At the PBEsol ΔSCF on r²SCAN+rVV10 geometries level, a surface Ru atom (bonded to H, 6 Al and 4 Ru, and to 2 Si of the adsorbate; 0.2 Å above the adsorbate-free surface's top heavy atom) beside reacted trisilylamine (split into H4NSi3 (on Al and Ru) and 5 × H (on Ru)) on bare RuAl(110) (coverage 1.00 per nm²) (remark: its lab check passed, but had no case like this; other products may be lower) shows a core-level Ru 3d5/2 binding-energy shift (relative to the substrate's own line) of 0.48 eV.